DFT results

Q: What does GGA-PBEsol give for Co2Zn2Ga (P4/mbm)?
A: The lowest optical-branch frequency at the BZ center (negative for an imaginary mode) is 86.88 cm-1.

Q: What does HSE06 give for Sb substituting for Nb (site 4 of 4) in ZrTaNb4N6 (P3m1) (1 in 16)?
A: The mean density of states in a window of roughly ±0.4 eV centred on E$_F$ is 0.197 states/eV per atom.

Q: What does HSE06 give for the neutral V$_\text{Mg}$ defect (site 2 of 4) in Mg$_3$Pd (#185) (24-atom cell)?
A: The mean density of states in a window of roughly ±0.4 eV centred on E$_F$ is 0.377 states/eV per atom.

Q: What does PET-MAD-S 1.6+D3(BJ) (machine-learned potential) give for LaAt$_3$ (#63) (remark: without LO-TO splitting)?
A: The ω$_{max}$(Γ) is 127 cm-1.

Q: What does r2SCAN+SOC give for the Zn$_\text{Ga}$ defect in Ca$_4$Ag$_2$InGa (#166) (1 in 4)?
A: The mean density of states in a window of roughly ±0.4 eV centred on E$_F$ is 0.591 states/eV per atom.

Task: estimate the optPBE-vdW result for Sn substituting for Ca in CaWO4 (I41/a) (1 in 8) (remark: doubtful: it includes the strain energy of another functional's geometry).
Answer: substitution energy 5.09 eV

Q: What does TM give for the neutral V$_\text{C}$ defect (next to 3 Ge and 1 Si) in GeSi$_7$C$_2$ (#160) (30-atom cell, from the pure elements) (remark: doubtful: it includes the strain energy of another functional's geometry)?
A: The E$_{form}$ is -0.26 eV.

Task: estimate the GGA-PBEsol result for CsTlZn2Sb2 (P-3m1).
Answer: lowest optical-branch frequency at the BZ center (negative for an imaginary mode) 37.34 cm-1

Task: estimate the r²SCAN result for the neutral V$_\text{As}$ defect (site 2 of 2) in GaAl$_5$As$_2$Sb$_4$ (#156) (48-atom cell, from the pure elements).
Answer: E$_{form}$ 4.28 eV

Q: What does r2SCAN+rVV10 give for the As$_\text{Sb}$ defect (4-fold site) in La$_2$Ni$_4$GeSb$_3$ (#115) (1 in 12)?
A: The substitution energy is -0.56 eV.

Q: What does r2SCAN+D3(BJ) give for the neutral S$_\text{i}$ defect in Mo$_2$S$_3$Te (#10) (24-atom cell) (remark: doubtful: the cells may differ in a second way, such as a distortion that only some of them made, so their differences needn't come from the stated change)?
A: The largest host-atom relaxation distance is 1.584 Å.

Task: estimate the r²SCAN result for In2Al4N3P3 (Cm).
Answer: mean density of states in a window of roughly ±0.4 eV centred on E$_F$ 0.082 states/eV per atom

Task: estimate the GGA-PBEsol result for the CeNbO$_4$(001) surface (#88) (11.2 Å film).
Answer: average nearest-neighbor distance 1.950 Å, slab thickness between the outermost nuclei 10.20 Å and shortest interatomic distance 1.826 Å

Q: What does AM05 give for Y$_4$HfN$_5$ (#87)?
A: The mean density of states in a window of roughly ±0.4 eV centred on E$_F$ is 0.141 states/eV per atom.

Q: What does DD-RSH-CAM give for the Pb$_\text{Lu}$ defect (7-fold site) in Lu$_3$TaO$_7$ (#20) (1 in 12) (remark: doubtful)?
A: The theoretical largest energy gap near the Fermi level is 2.345 eV.

Q: What does vdW-DF2 give for ZrAuCu$_4$ (#216)?
A: The mean density of states in a window of roughly ±0.4 eV centred on E$_F$ is 0.453 states/eV per atom.

Q: What does HSE06 give for Ti$_2$IrGe$_2$ (#12)?
A: The mean density of states in a window of roughly ±0.4 eV centred on E$_F$ is 0.412 states/eV per atom.

Task: estimate the HSE06 result for the As$_\text{S}$ defect in Rb$_2$NiS$_2$ (#71) (12.5% As).
Answer: unit cell dimension a 3.523 Å, lattice parameter b 7.353 Å, cell parameter along the c axis 9.976 Å, mean distance between the dopant and its 2 nearest neighbours 2.332 Å and ΔV$_{atom}$/V$_{atom}$ 3.018 %

Q: What does r2SCAN+D3(BJ) give for a free-standing 2D crystal of SnZnS$_2$ (#8) (3 layers)?
A: The theoretical lowest direct band-gap energy E$_{dir}$ is 2.428 eV.

Q: What does r2SCAN+SOC give for ZrPo (#194)?
A: The mean density of states in a window of roughly ±0.2 eV centred on E$_F$ is 0.336 states/eV per atom.

Task: estimate the GGA-PBEsol result for HgZn$_3$S$_3$Te (#156).
Answer: G$_{VRH}$ 23.47 GPa, Hill-averaged Young's modulus 62.63 GPa, c$_{11}$ 92.10 GPa, c$_{12}$ 48.40 GPa, c$_{13}$ 41.66 GPa and c$_{33}$ 121.7 GPa

Task: estimate the PET-OMAD-S+D3(BJ) (machine-learned potential) result for AgAu$_3$Al$_4$S$_2$Te$_6$ (#1).
Answer: B$_0$ 41 GPa

Task: estimate the HSE06 result for AgCdHgAlS4 (Ama2).
Answer: heat of formation -0.62 eV atom⁻¹

Q: What does B3LYP give for a neutral indium vacancy in Al2 Ga1 In1 N4 (Amm2) (32 atoms per supercell) (remark: doubtful)?
A: The theoretical largest energy gap near the Fermi level is 1.165 eV.

Task: estimate the GGA-PBEsol result for TiTa$_2$Nb$_5$C$_4$ (#156).
Answer: mean density of states in a window of roughly ±0.4 eV centred on E$_F$ 0.563 states/eV per atom

Experimentally, bulk NiB (Cmcm) has a band gap of 0 eV (metallic, no gap).
Task: estimate the HSE06 result for the NiB(110) surface (#141) (6.2 Å film).
Answer: theoretical VBM–CBM gap 0.00 eV

Task: estimate the r²SCAN result for the neutral V$_\text{Mg}$ defect in CaMgF$_4$ (#15) (24-atom cell).
Answer: mean radial displacement of the defect's first coordination shell (positive outward) 0.099 Å and largest host-atom relaxation distance 0.482 Å

Q: What does GGA-PBEsol give for W$_3$FeS$_4$ (#2)?
A: The mean density of states in a window of roughly ±0.4 eV centred on E$_F$ is 0.496 states/eV per atom, the spin polarization near the Fermi level is -15.97 % and the maximum local spin moment is 2.776 μB.

Task: estimate the r2SCAN+rVV10 result for the CrMnAl$_2$(110) surface (#99) (10.2 Å film).
Answer: work function 4.65 eV

Q: What does GGA-PBEsol give for the C$_\text{N}$ defect in TaMoN (#8) (1 in 12)?
A: The unit cell dimension a is 5.118 Å, the lattice parameter b is 2.949 Å, the cell parameter along the c axis is 5.256 Å, the mean distance between the dopant and its 6 nearest neighbours is 2.132 Å and the ΔV$_{atom}$/V$_{atom}$ is 0.364 %.

Task: estimate the r²SCAN result for LaAuN (#129).
Answer: unit cell dimension a 3.672 Å and cell parameter along the c axis 8.164 Å

Q: What does PET-MAD-S 1.6 (machine-learned potential) give for Sr$_4$Pt$_2$Cd$_6$Al$_5$Ga$_3$ (#42)?
A: The aggregate shear-wave velocity V$_S$ is 1.822 km/s and the Θ$_D$ (elastic) is 214.6 K.